First-principles data

m-ZrO$_2$, nitrogen at the oxygen position paired with titanium at the zirconium position, charge 0, spin 1/2, on the O site with 3 Zr at a mean 2.09 Å, about C1 symmetry, nucleus: Zr with 6 O at 2.03 to 2.28 Å and 1 N at 2.24 Å, 2.24 Å from the atom with the most spin / HSE (remark: not checked against measurements; this charge is never the stable one) / e²qQ/h (⁹¹Zr): -28.2 MHz / nuclear quadrupole coupling asymmetry η: 0.37
HfZrO$_4$ (space group Pc, No. 7), scandium at the hafnium position paired with yttrium at the hafnium position, polar orthorhombic phase, Hf and Zr in alternate (001) planes, charge -1, spin 1/2, about C1 symmetry, nucleus: Zr with 7 O at 2.04 to 2.24 Å, 2.14 Å from the atom with the most spin / HSE (remark: this charge is never the stable one) / e²qQ/h (⁹¹Zr): 17.8 MHz / nuclear quadrupole coupling asymmetry η: 0.40 / site spin magnetisation (Voronoi-cell integration): -0.010 electrons / l = 0 projected spin population in the atom's PAW sphere: -0.001 electrons / d-orbital spin population in the atom's PAW sphere: -0.008 electrons